Calculated properties

Ba4Sn3PbS8 (space group P1, triclinic) by r2SCAN -> mean Pb–neighbor distance (3 nearest neighbors) 2.731 Å